DFT results

- FePd4Co3Pt (Cm): EAM (force field) cell volume per atom 13.3 Å^3/atom
- As1 Cd4 I1 Se2 (I-42m): DFT-PBEsol calculated maximum bandgap in the neighbourhood of the Fermi energy 0.350 eV, calculated energy gap between occupied and unoccupied states 0.350 eV
- Al3 La2 Pt4 Sn1 (P-4m2): DFT-HSE06 formation energy per atom -1.21 eV per atom
- Cd1 Te2 Zn1 (I-42d): DFT-PBEsol bulk modulus 46 GPa